Simulation summary

Compound  Space group  Theory  Result
CoRhTi4  P4/mmm  r2SCAN meta-GGA  plasma frequency ω_p 3.60 eV; rms electron group velocity at E_F 3.49 ×10⁵ m/s; resistivity–mean free path product (ρλ) 13.9 ×10⁻¹⁶ Ω m²; minimum plasma energy ħω_p 2.05 eV; highest plasma frequency ω_p in any direction 4.16 eV; product of resistivity and electron mean free path along the most favourable axis 10.4 ×10⁻¹⁶ Ω m²
Al2CuGd3Mg3  P-62m  r2SCAN meta-GGA  plasma frequency ω_p 2.21 eV; rms electron group velocity at E_F 3.26 ×10⁵ m/s; resistivity–mean free path product (ρλ) 37.7 ×10⁻¹⁶ Ω m²; minimum plasma energy ħω_p 1.40 eV; highest plasma frequency ω_p in any direction 3.28 eV; product of resistivity and electron mean free path along the most favourable axis 18.7 ×10⁻¹⁶ Ω m²
Au2In2Ni3  R-3m  r2SCAN meta-GGA  plasma frequency ω_p 5.76 eV; rms electron group velocity at E_F 6.10 ×10⁵ m/s; resistivity–mean free path product (ρλ) 9.22 ×10⁻¹⁶ Ω m²; minimum plasma energy ħω_p 5.61 eV; highest plasma frequency ω_p in any direction 5.84 eV; product of resistivity and electron mean free path along the most favourable axis 9.18 ×10⁻¹⁶ Ω m²
Nb2NiPd  P4/mmm  r2SCAN meta-GGA  plasma frequency ω_p 6.21 eV; rms electron group velocity at E_F 5.35 ×10⁵ m/s; resistivity–mean free path product (ρλ) 7.48 ×10⁻¹⁶ Ω m²; minimum plasma energy ħω_p 6.10 eV; highest plasma frequency ω_p in any direction 6.41 eV; product of resistivity and electron mean free path along the most favourable axis 7.07 ×10⁻¹⁶ Ω m²
Cu2FePd3  P4/mmm  r2SCAN meta-GGA  plasma frequency ω_p 4.97 eV; rms electron group velocity at E_F 5.50 ×10⁵ m/s; resistivity–mean free path product (ρλ) 14.2 ×10⁻¹⁶ Ω m²; minimum plasma energy ħω_p 4.94 eV; highest plasma frequency ω_p in any direction 5.03 eV; product of resistivity and electron mean free path along the most favourable axis 13.3 ×10⁻¹⁶ Ω m²
LaNi3GaB  P6/mmm  r2SCAN meta-GGA  plasma frequency ω_p 4.05 eV; rms electron group velocity at E_F 3.85 ×10⁵ m/s; resistivity–mean free path product (ρλ) 12.3 ×10⁻¹⁶ Ω m²; minimum plasma energy ħω_p 3.08 eV; highest plasma frequency ω_p in any direction 4.46 eV; product of resistivity and electron mean free path along the most favourable axis 10.1 ×10⁻¹⁶ Ω m²
Ag8Zn  I4/mmm  r2SCAN meta-GGA  plasma frequency ω_p 8.25 eV; rms electron group velocity at E_F 12.6 ×10⁵ m/s; resistivity–mean free path product (ρλ) 9.51 ×10⁻¹⁶ Ω m²; minimum plasma energy ħω_p 7.91 eV; highest plasma frequency ω_p in any direction 8.41 eV; product of resistivity and electron mean free path along the most favourable axis 9.40 ×10⁻¹⁶ Ω m²
Al2BaNi3  P6/mmm  r2SCAN meta-GGA  plasma frequency ω_p 4.40 eV; rms electron group velocity at E_F 5.80 ×10⁵ m/s; resistivity–mean free path product (ρλ) 16.2 ×10⁻¹⁶ Ω m²; minimum plasma energy ħω_p 2.64 eV; highest plasma frequency ω_p in any direction 6.63 eV; product of resistivity and electron mean free path along the most favourable axis 8.01 ×10⁻¹⁶ Ω m²
Ba6UO8  Fm-3m  r²SCAN+U  plasma frequency ω_p 0.98 eV; rms electron group velocity at E_F 2.35 ×10⁵ m/s; resistivity–mean free path product (ρλ) 129 ×10⁻¹⁶ Ω m²; spin polarization of the current 78 %
Ni6SbW  Pmm2  r2SCAN meta-GGA  plasma frequency ω_p 3.23 eV; rms electron group velocity at E_F 2.67 ×10⁵ m/s; resistivity–mean free path product (ρλ) 13.6 ×10⁻¹⁶ Ω m²; minimum plasma energy ħω_p 2.75 eV; highest plasma frequency ω_p in any direction 3.57 eV; product of resistivity and electron mean free path along the most favourable axis 11.4 ×10⁻¹⁶ Ω m²
Sc2PO  R-3m  r2SCAN meta-GGA  plasma frequency ω_p 4.74 eV; rms electron group velocity at E_F 6.04 ×10⁵ m/s; resistivity–mean free path product (ρλ) 13.7 ×10⁻¹⁶ Ω m²; minimum plasma energy ħω_p 4.39 eV; highest plasma frequency ω_p in any direction 5.38 eV; product of resistivity and electron mean free path along the most favourable axis 11.4 ×10⁻¹⁶ Ω m²
PdScSn  P-62c  r2SCAN meta-GGA  plasma frequency ω_p 1.95 eV; rms electron group velocity at E_F 3.02 ×10⁵ m/s; resistivity–mean free path product (ρλ) 41.9 ×10⁻¹⁶ Ω m²; minimum plasma energy ħω_p 1.25 eV; highest plasma frequency ω_p in any direction 2.88 eV; product of resistivity and electron mean free path along the most favourable axis 22.0 ×10⁻¹⁶ Ω m²